DFT results

Zr2V3Ir [R-3m] / PBEsol / single-crystal elastic constant C33: 302.4 GPa / single-crystal elastic constant C44: 77.85 GPa / orientationally averaged unscreened plasma frequency: 3.215 eV / unscreened plasma energy in the basal plane: 3.122 eV / intraband plasma frequency ω_p (E ∥ c): 3.392 eV / orientation-averaged ρλ product: 17.92 10⁻¹⁶ Ω m²
BaLaCu2Bi2 [P-3m1] / HSE06 / single-crystal elastic constant C33: 66.51 GPa / single-crystal elastic constant C44: 30.64 GPa / ν_VRH: 0.251 / v_L (polycrystal): 3.384 km/s / speed of sound (shear waves, polycrystal): 1.951 km/s / Debye temperature from elastic constants: 211.0 K
Hf2TiVN [P4/mmm] / PBEsol / single-crystal elastic constant C33: 299.0 GPa / single-crystal elastic constant C44: 102.3 GPa / orientationally averaged unscreened plasma frequency: 4.005 eV / unscreened plasma energy in the basal plane: 3.995 eV / intraband plasma frequency ω_p (E ∥ c): 4.023 eV / orientation-averaged ρλ product: 10.71 10⁻¹⁶ Ω m²
Ti4CuZn [P4/mmm] / HSE06 / single-crystal elastic constant C33: 164.1 GPa / single-crystal elastic constant C44: 122.1 GPa / ν_VRH: 0.256 / v_L (polycrystal): 6.339 km/s / speed of sound (shear waves, polycrystal): 3.630 km/s / Debye temperature from elastic constants: 479.2 K